Simulation summary

formula; symmetry; case; method; remark; result
orthorhombic NiSi (nickel monosilicide); Pnma, #62; randomly distributed substitutional Zr on Si sites, 24% of Si sites, equivalent to 12.0 per 100 total lattice sites; PBEsol; "the lattice partly rebuilt itself on relaxing; a cell changed shape, which a film might not allow; not fully relaxed"; g(EF), electronic density of states per atom at the Fermi level 0.46 states/(eV atom)
bare In0.5Ga0.5As(110); -; "Ga atom (in C2H6Ga; bonded to 2 C, and to As of the surface) of reacted GaMe3 (split into C2H6Ga (on As) and CH3 (on Ga)), coverage 0.69 per nm²"; r²SCAN ΔSCF on r²SCAN+rVV10 geometries; "its lab check passed, but had no case like this; the alloy is an ordered stand-in; its calibration, in a metal, may not carry over; other products may be lower"; EB(Ga 2p3/2) (adsorbate-free surface E_vac = 0, calibrated to one experimental line) 1122.29 eV
dimerized Si(100) (2×1) with a single Br chemisorbed on every dimer atom; -; one impact of a neutral 15 eV Ar atom, incident along the surface normal, impact point 0.1 Å from the centre of the widest gap among the topmost atoms, path 1.90 Å from Si at 1.2 Å below the top and 0.15 Å from Si at 2.5 Å below the top, substrate at 0 K, depths relative to the highest host atom, positive downward; r²SCAN molecular dynamics; "the total energy wasn't well conserved; one trajectory, not a mean"; "projectile kinetic energy Ek at time 163.8 fs 0.15 eV; projectile kinetic energy Ek at time 370.8 fs 0.66 eV; projectile kinetic energy Ek at time 577.5 fs 0.24 eV"
amorphous In-Ga-Zn oxide (In:Ga:Zn = 1:1:2); -; "In atom (with a share of the trapped electrons; neighbours O at 2.10, 2.19, 2.20 and 2.30 Å; nearest metal Zn at 2.87 Å; 1.86 Å from the defect) at an O vacancy (charge 0; the missing O was bonded to 1 In, 1 Ga and 2 Zn; nearest metals Zn at 1.8 Å, In at 1.9 Å, Zn at 1.9 Å, Ga at 2.5 Å and Zn at 3.4 Å)"; HSE06 on r²SCAN geometries; "such values missed their lab check, which had only other elements; a learned potential made the glass"; "C_Q(¹¹⁵In) -198 MHz; quadrupole asymmetry parameter η 0.13"